{"compound": "Hg3Sb2F12", "space_group": "#2", "method": "r²SCAN+D4", "enthalpy of formation [eV/atom]": -2.1}
{"compound": "Cu4Na3Se4", "space_group": "#10", "system": "wavelength: 633, thickness: 10", "method": "PBEsol", "yellowness (b*)": -1, "chroma C*": 3, "solar absorption efficiency of a flat surface [%]": 69, "T_vis (daylight, 10 nm thick film) [%]": 66, "width of the hyperbolic energy window [eV]": 1.13, "reflectance difference between polarizations at 633 nm [points]": 1}
{"compound": "NiNbB2", "space_group": "#62", "method": "r2SCAN", "direction-averaged CLTE at 300 K (full QHA with r2SCAN) [ppm/°C]": 6.7, "magnitude of negative relative to positive mode contributions to the thermal expansion coefficient at 300 K (r2SCAN) [%]": 0.0}
{"compound": "Sn4TeSe3", "space_group": "#6", "method": "vdW-DF3-opt2", "enthalpy of formation [eV/atom]": -0.4}
{"compound": "spinel CdY2S4", "space_group": "#227", "method": "r2SCAN", "magnetization M [Bohr magnetons per atom]": 0.0}
{"compound": "GaTeCl", "space_group": "#58", "method": "HSE06 with spin-orbit coupling", "difference between the direct and fundamental band gaps (HSE06+SOC) [eV]": 0.05, "SOC-induced band gap narrowing (HSE06) [eV]": 0.18}
{"compound": "TbK3F6", "space_group": "#146", "method": "HSE06", "remark": "4f levels left out", "theoretical band-gap energy [eV]": 8.5}
{"compound": "InMg2Te2I3", "space_group": "#156", "method": "r²SCAN+rVV10", "magnetization M [Bohr magnetons per atom]": 0.0}
{"compound": "Be2Re2N3", "space_group": "P-3m1", "method": "r2SCAN", "density ρ [g/cm³]": 11.17, "crystal binding energy relative to isolated atoms [eV/atom]": 6.01, "density of states at the Fermi energy [per eV per atom]": 0.09}
{"compound": "AlAuGeSe4", "space_group": "#82", "method": "r²SCAN+rVV10", "magnetization M [Bohr magnetons per atom]": 0.0}
{"compound": "AlNaSi2C3", "space_group": "#194", "method": "an independent-particle absorption spectrum (r²SCAN+rVV10, shifted to HSE06's gap)", "birefringence at 589 nm": 0.135, "RI at 589 nm": 2.59, "theoretical optical absorption edge minus bandgap [eV]": 0.73}
{"compound": "Zr5Sb4", "space_group": "P63/mcm", "method": "r²SCAN+rVV10", "highest Drude plasma frequency along any direction [eV]": 3.99, "range of the plasma energy ħω_p over all directions (highest minus lowest) [eV]": 1.49}